DFT results

1. Ga at the coincidence-site interface joining Mo(110) to TiN(001), one impurity atom per 0.84 nm², near-coincidence match of 12:10 surface cells, in-plane rotation 26.2°, misfit accommodated by straining TiN -1.9% and -4.1%: PBEsol (remark: not checked against measurements; an idealized interface, with no sites tried inside the TiN) E_seg,min (from a bulk Mo substitutional site, negative if bound) -0.66 eV
2. Au-doped Σ13 (510)[001] symmetric tilt grain boundary in bcc Mo, Mo substitutional site, 1.3 Å off the boundary plane, 1 solute/0.76 nm²: r2SCAN (remark: this method missed its lab check) E_seg vs. substitutional solute in bulk Mo (E_seg < 0: segregation favored) -0.81 eV